PbCu2Br6 (lead copper bromide) [P2_1, monoclinic] / r2SCAN+rVV10 / largest atomic moment 0.48 μB / magnetisation 0.00 T / lead of parallel spins over the best other order -9 meV per magnetic atom
Mn2Co4GaTe (manganese cobalt gallium telluride) [P4/mmm, tetragonal] / r²SCAN / density 9.05 g/cm³ / cohesive energy 3.94 eV/atom / states at Fermi level 0.22 per eV per atom
Ca2 Mn1 O6 Sb1 [P2_1/m, monoclinic] / r2SCAN+U / formation energy -2.53 eV per atom
Li-Ca compound Li2Ca [I4/mmm, tetragonal] / r²SCAN / net magnetic moment 0.00 μB per atom
Ba-Cu compound BaCu [P6_3/mmc, hexagonal] / r2SCAN+rVV10 / net magnetic moment 0.00 μB per atom
I1 Se1 V1 [P2_1/m, monoclinic] / r2SCAN+rVV10 / net magnetic moment 0.67 μB per atom
Fe1 O6 Sb2 [P4_2/mnm, tetragonal] / r2SCAN+U / shear modulus 98.3 GPa / Young's modulus 253 GPa
BaHgBO3 [C2/m] / HSE06 / calculated band gap 3.55 eV
Ba2Lu2S5 (barium lutetium sulfide) [Cmc2_1, orthorhombic] / r2SCAN+rVV10 / density 5.46 g/cm³ / energy above competing phases 78 meV/atom / cohesive energy 5.60 eV/atom
monoclinic LiYO2 / PBE / formation energy -2.93 eV per atom
Br7 Si3 [R-3, rhombohedral] / r2SCAN+rVV10 / density 3.58 g/cm³ / energy above competing phases 197 meV/atom / cohesive energy 3.06 eV/atom
Na2FeSe2 (sodium iron selenide) [Ibam, orthorhombic], transition: Néel / r2SCAN linear response / Curie-Weiss temperature by linear response 586 K
HfIrSi (hafnium iridium silicide) [Pnma, orthorhombic] / r²SCAN / density 14.07 g/cm³ / cohesive energy 7.21 eV/atom / states at Fermi level 0.58 per eV per atom
Li2Mg3Si2 (lithium magnesium silicide) [R3m, rhombohedral] / HSE06 / calculated band gap 0.38 eV
Br4 Cl1 Cs1 Sr2 [I4/mcm, tetragonal] / r2SCAN+rVV10 / volume 32.7 Å³ per atom
Ba2 I2 P1 [C2/m, monoclinic] / HSE06 / calculated least direct gap 1.55 eV